CaMg6Y (P4/mmm) | DFT (PBEsol) | density of electronic states g(E) within roughly 0.4 eV on either side of the Fermi level: 0.755 states/eV per atom
CaIr2GaSi (P4/nmm), (100) surface, 4.1 Å film | DFT (r2SCAN) | work function φ: 3.82 eV
ordered BiSbS₁.₅Te₁.₅ (Pm, monoclinic) | rev-vdW-DF2 | heat of formation: -0.26 eV atom⁻¹
Hf4AlC2Se (P-6m2), (11-20) surface, 5.0 Å film | r2SCAN+SOC | work function φ: 3.65 eV
Hf₂PdAg₃ (P4mm, tetragonal), Pd-site Cu, site fraction 1/4 | DFT (PBEsol) | density of electronic states g(E) within roughly 0.4 eV on either side of the Fermi level: 0.407 states/eV per atom | spin polarisation of the electronic states near the Fermi level: 1.11 % | largest local spin magnetic moment μ_spin: 0.130 Bohr magnetons
RbNaMgO₂ (C2/c, monoclinic), (001) surface plane, 6.9 Å thick layer | DFT (r2SCAN) | γ_surf: 0.83 J/m^2
Sn4SeS3Te4 (Cm) | vdW-DF3-opt2 (remark: doubtful: it includes the strain energy of another functional's geometry) | heat of formation: -0.27 eV atom⁻¹
In3GaSe4 (P3m1) | r2SCAN+D3(BJ) | length of lattice vector a: 3.952 angstrom | lattice parameter c: 16.72 angstrom
HfNi₂Si₂ (I4/mmm, tetragonal), Ni-site Cd, site fraction 1/10 | HISS | density of electronic states g(E) within roughly 0.4 eV on either side of the Fermi level: 0.279 states/eV per atom
3R-WS₂, 2D sheet, 2-layer | PET-MAD-S 1.6+D3(BJ) (machine-learned potential) | cleavage energy: 0.54 J/m^2
YbOBr (P4/nmm, tetragonal) | rVV10 | computed largest gap near E_F: 3.931 eV | computed energy gap between occupied and unoccupied states: 0.000 eV
InGa₂Sb₃ (P3m1, trigonal), Sb-site Sn (site 3 of 6), site fraction 1/18 | DFT (r2SCAN) | energy of substitution: 0.70 eV
Rh4P4SeS3 (R3) | HSE03 | absorption edge at α = 10 μm⁻¹: 2.370 eV | optical reflectivity at a wavelength of 589 nm: 43.14 % | n at 589 nm: 4.827 | imaginary part of the refractive index at 589 nm: 0.034 | n at 193 nm: 2.083 | imaginary part of the refractive index at 193 nm: 2.376
Ag₃PSe₄ (Pmn2₁, orthorhombic), Ag-site Bi (site 2 of 2), site fraction 1/12 | DFT (r2SCAN) | mean dopant–neighbour distance over the 6 closest atoms: 3.136 angstrom | volume change per atom: 3.063 %
NbS (P3m1, trigonal), Nb-site Hf, site fraction 1/18 | DFT (r2SCAN) | energy of substitution: -1.08 eV
BaInTaO₅, (110)-oriented slab, ≈11-Å-thick layer with the outermost Ba substituted by Ra, indices in the ordered crystal's lattice basis | hybrid DFT (HSE06) | computed E_gap: 4.10 eV
ordered In₀.₂₅Al₀.₇₅P₀.₅As₀.₅ (P4̄m2, tetragonal), neutral Al vacancy (next to 4 P), 32-atom simulation cell | r2SCAN+rVV10 (remark: doubtful) | net magnetic moment of the simulation cell (spin only): 0.185 Bohr magnetons | largest local spin magnetic moment μ_spin: 0.034 Bohr magnetons
AuIn (P63/mmc), Pb substituting for In, 1 in 16 | DFT (r2SCAN) (remark: doubtful) | energy of substitution: 0.37 eV
GaAl5N5P (Cm), neutral N vacancy (site 5 of 5), 36-atom cell | hybrid DFT (HSE06) | computed largest gap near E_F: 0.636 eV | computed energy gap between occupied and unoccupied states: 0.636 eV | net magnetic moment of the simulation cell (spin only): 1 Bohr magnetons | largest local spin magnetic moment μ_spin: 0.111 Bohr magnetons
TiMo5N6 (I4/mmm) | DFT (r2SCAN) | atomic volume: 11.5 Å³ per atom
ScPd₂Cu (I4/mmm, tetragonal) | MACE-MPA-0 (machine-learned potential) (remark: without LO-TO splitting) | highest phonon wavenumber at q = 0 (without LO–TO splitting): 206 1/cm
La₂Zn₃Al₆ (P31m, trigonal), La-site Hf, site fraction 1/6 | r2SCAN+SOC (remark: doubtful: it includes the strain energy of another functional's geometry) | energy of substitution: 2.04 eV
TiSnS₂Se₂ (P3̄m1, trigonal), Ti-site Nb, site fraction 1/4 | DFT (LDA) (remark: doubtful: it includes the strain energy of another functional's geometry) | energy of substitution: 0.88 eV
HfWSi (Pnma, orthorhombic), W-site Al, site fraction 1/8 | hybrid DFT (HSE06) | energy of substitution: 0.63 eV